{"compound": "delafossite AgInO2", "space_group": "R-3m", "system": "Sc replacing Ag (ScAg), 1-in-7 replacement", "method": "DFT-r2SCAN", "substitutional energy [eV]": -2.45}
{"compound": "trigonal Ba3AlSn2O9", "space_group": "P-3m1", "system": "neutral interstitial Al (Al(i)), 30 atoms per supercell, pure elements as reference", "method": "DFT-PBEsol", "defect formation enthalpy ΔHf [eV]": -2.33}
{"compound": "RuRhAl2", "space_group": "Fm-3m", "system": "neutral Ru vacancy, 32-atom cell, from the pure elements", "method": "AM05", "remark": "doubtful: it includes the strain energy of another functional's geometry", "defect formation enthalpy ΔHf [eV]": 1.60}
{"compound": "rhombohedral InAlO3(11-20) slab", "space_group": "R3c", "system": "5.1 Å thick layer", "method": "r2SCAN+D3(BJ)-ATM", "ionization energy [eV]": 6.60}
{"compound": "θ-TaN", "system": "H replacing N (HN), 25% H-doped", "method": "DFT-HSE06", "mean density of states in a window of roughly ±0.4 eV centred on EF [states/eV per atom]": 0.242}
{"compound": "tetragonal Ru2CoAl3(101) slab", "space_group": "P4/mmm", "system": "8.4 Å thick layer", "method": "DFT-PBEsol", "net spin moment [μ_B/atom]": 0.10}
{"compound": "monoclinic Sc6Sb5Se(010) slab", "space_group": "C2/m", "system": "6.1 Å thick layer", "method": "DFT-r2SCAN", "average nearest-neighbor distance [angstrom]": 2.810, "film thickness measured between the outermost atomic centers [angstrom]": 4.453, "shortest interatomic distance [angstrom]": 2.678}
{"compound": "rhombohedral In3Al2N2P3", "space_group": "R3m", "method": "PET-OMat-S (machine-learned potential)", "C44 [GPa]": 21.96, "Poisson's ratio (Voigt–Reuss–Hill average)": 0.322, "Vickers hardness (empirical model) [GPa]": 5.057, "longitudinal acoustic velocity (polycrystalline average) [km/s]": 5.414, "transverse wave speed cT in a polycrystalline solid [km/s]": 2.772, "ΘD (elastic) [K]": 341.8}
{"compound": "rhombohedral FrRb2Ag3As2", "space_group": "R-3m", "system": "Se replacing As (SeAs), 1-in-8 replacement", "method": "r2SCAN+D3(BJ)", "remark": "doubtful", "substitutional energy [eV]": -0.19}
{"compound": "CaPdBN", "space_group": "P4/nmm", "method": "DFT-PBEsol", "isotropic shear modulus μ (Hill approximation) [GPa]": 71.94, "aggregate Young's modulus Y (VRH) [GPa]": 182.9, "C11 [GPa]": 203.4, "C12 [GPa]": 93.42, "C13 [GPa]": 83.38, "C33 [GPa]": 278.9}
{"compound": "monoclinic MgAgInSe3", "space_group": "Cm", "method": "DFT-PBEsol", "computed electronic band gap [eV]": 0.16}
{"compound": "trigonal BaAlP2O8", "space_group": "P-3m1", "system": "neutral H in an interstitial position (H(i)), supercell size: 36 atoms", "method": "rev-vdW-DF2", "mean density of states in a window of roughly ±0.4 eV centred on EF [states/eV per atom]": 0.421}
{"compound": "tetragonal La2Y4Sn3O2", "space_group": "I4/mmm", "method": "DFT-PBEsol", "V/N [Å³ per atom]": 24.9}
{"compound": "cubic FeNbF6", "space_group": "Fm-3m", "system": "In replacing Nb (InNb), 1-in-4 replacement", "method": "DFT (LDA)", "mean density of states in a window of roughly ±0.4 eV centred on EF [states/eV per atom]": 0.534, "DOS spin polarization near EF [%]": -91.79, "net spin magnetisation per cell [μ_B]": 14, "largest atomic spin magnetic moment [μ_B]": 3.669}
{"compound": "Ag2SnSe3", "space_group": "Cmc21", "system": "(010) surface, 11.0 Å film", "method": "HLE16", "CBM depth below vacuum [eV]": 5.82}
{"compound": "Zr6PdSe2", "system": "(10-10) thin film, roughly 13 angstroms thick, using the ordered phase's crystallographic axes, outermost zirconium atoms replaced by titanium", "method": "DFT-PBEsol", "mean density of states in a window of roughly ±0.2 eV centred on EF [states/eV per atom]": 0.868, "DOS spin polarization near EF [%]": 22.04, "largest atomic spin magnetic moment [μ_B]": 0.852}
{"compound": "tetragonal Ca3Mg4La", "space_group": "P4/mmm", "system": "neutral vacant Mg site (VMg) (next to 4 Ca and 4 La), 32 atoms per supercell, pure elements as reference", "method": "DFT-PBEsol", "defect formation enthalpy ΔHf [eV]": 1.12}
{"compound": "IrRh8", "space_group": "I4/mmm", "method": "DFT-r2SCAN", "mean density of states in a window of roughly ±0.4 eV centred on EF [states/eV per atom]": 1.263}
{"compound": "beta-CoAl", "system": "Ge replacing Al (GeAl), 1-in-16 replacement", "method": "DFT-r2SCAN", "substitutional energy [eV]": 1.24}
{"compound": "rhombohedral Ba2PtAl(11-20) slab", "space_group": "R3m", "system": "8.9 Å thick layer", "method": "WC", "surface energy [J/m^2]": 0.69}
{"compound": "tetragonal AgCuCdSiTe4", "space_group": "I-4", "system": "Au replacing Cd (AuCd), 1-in-5 replacement", "method": "MACE-MPA-0+D3(BJ) (machine-learned potential)", "substitutional energy [eV]": 0.81}
{"compound": "Au2PdSn", "space_group": "I-4m2", "system": "Cd substituting for Pd, 1 in 8", "method": "DFT-HSE06", "remark": "doubtful", "mean density of states in a window of roughly ±0.4 eV centred on EF [states/eV per atom]": 0.338}
{"compound": "Sc2W2C3", "space_group": "C2/m", "system": "(001) surface, 5.2 Å film", "method": "DFT-r2SCAN", "average nearest-neighbor distance [angstrom]": 2.087, "film thickness measured between the outermost atomic centers [angstrom]": 3.217, "shortest interatomic distance [angstrom]": 1.959}
{"compound": "trigonal TaNb3VN5", "space_group": "P3m1", "system": "neutral vacant Nb site (Va(Nb)) (site 3 of 3), 40 atoms per supercell, pure elements as reference", "method": "DFT-PBEsol", "defect formation enthalpy ΔHf [eV]": 4.02}